DFT results

PBEsol run on Hf4ZnAlN2 (P-6m2) finished: lowest optical phonon at the zone centre (negative if imaginary) = 54.24 cm⁻¹
r²SCAN run on SrCa3Zn2 (P4mm, tetragonal), (110) slab, film thickness 10.5 Å finished: work function = 2.89 eV
WC run on Pb3Sn2S3Se2 (I4mm, tetragonal) (remark: doubtful: the gap is so narrow that the bands may be inverted) finished: hole mass (harmonic mean over directions) = 0.174 m_e
MGGAC run on BeCN2 (I-4m2, tetragonal), (100) slab, film thickness 11.8 Å finished: ionization energy = 6.53 eV
HSE06 run on In4N3As (P3m1), neutral N vacancy (site 1 of 3), 32-atom cell finished: calculated gap between filled and empty levels = 0.000 eV
HSE06 run on LaIrGe (P6_3/mmc, hexagonal), (11-20) slab, film thickness 4.3 Å (remark: doubtful) finished: density of states within about 0.2 eV of the Fermi level = 0.431 states/eV per atom
N12 run on delta-Sb2Te, phosphorus substituting for antimony (P(Sb)) (site 2 of 3), 1-in-24 replacement (remark: doubtful: it includes the strain energy of another functional's geometry) finished: substitution energy = 0.85 eV
r²SCAN run on β-FeB4O7, manganese substituting for iron (Mn(Fe)), 1-in-4 replacement finished: lattice constant a = 10.84 Å, lattice constant b = 6.582 Å, lattice constant c = 5.183 Å, mean distance from the doped site to its 5 nearest neighbours = 2.107 Å, change in volume per atom = 0.416 %